Calculated properties

| Compound | Space group | System | Theory | Surface energy [J/m2] |
|---|---|---|---|---|
| Zr4Al3 | P6/mmm | (10-11) surface | DFT-r2SCAN | 2.02 |